First-principles data

| formula | symmetry | functional | bandgap calculated with spin–orbit coupling (SOC) [eV] |
|---|---|---|---|
| Ba₃Al₂Sb₄ | C2/m | r²SCAN+rVV10 | 0.00 |
| Ba₂SrSbO₆ | R3̄ | r2SCAN meta-GGA | 0.00 |
| Ti₆IrPd₅ | Immm | r2SCAN meta-GGA | 0.00 |
| Sc3Ir | Cmcm | r2SCAN meta-GGA | 0.00 |
| Hf₃Co₈Au | P3m1 | r2SCAN meta-GGA | 0.00 |
| Sr₂Ir₂Al₃ | C2/m | r2SCAN meta-GGA | 0.00 |
| PtBi3 | Im-3 | r²SCAN+rVV10 | 0.00 |
| Hf3Cr2Mn7 | R-3m | r2SCAN meta-GGA | 0.00 |
| Mg₂Sb | C2/m | HSE06 hybrid DFT | 0.00 |
| Co₃PtSe₈ | C2/m | r²SCAN+rVV10 | 0.00 |
| La₂AsICl | P3m1 | r²SCAN+rVV10 | 0.00 |
| Sr2Au3As | Fmmm | r2SCAN meta-GGA | 0.00 |
| Nb₃PTe₃ | P6₃/m | HSE06 hybrid DFT | 0.00 |
| MgZrAu | P6₃/mmc | r2SCAN meta-GGA | 0.00 |
| Ba₂Mg₆Sn₃ | P6̄2m | r2SCAN meta-GGA | 0.00 |
| La₂Pt₄ZnAl₃ | P4̄m2 | r2SCAN meta-GGA | 0.00 |